DFT results

monoclinic H2PbCr2As2O10 [C2/m]
functional: PBE
mean distance d_avg of the 6 nearest atoms from the Cr site: 2.009 Å

orthorhombic CsPbI2Br [Pmmm], started as Pmmm
functional: GW (G0W0@PBE)
calculated bandgap: 3.12 eV

trigonal In2AlPSb2 [P3m1], at 2 GPa
functional: RPBE
atomic volume: 30.7 Å³ per atom

trigonal CaBe2As2 [P-3m1], +1% uniaxial strain along [0001]
functional: WC
calculated bandgap: 0.62 eV

tetragonal NaCuO [I4/mmm], -1.5% biaxial strain in the (100) plane
functional: PBE
CBM effective mass: 0.62 m_e

tetragonal Hf3NbO8 [P-4m2]
functional: r2SCAN
calculated bandgap: 0.00 eV

tetragonal La2IrIn8 [P4/mmm]
functional: AM05
remark: doubtful: it includes the strain energy of another functional's geometry
formation enthalpy: -0.46 eV atom⁻¹

tetragonal LiAsZr2O6 [P4/mmm]
functional: AM05
remark: doubtful
direction-averaged hole mass m_h (harmonic mean): 1.785 m_e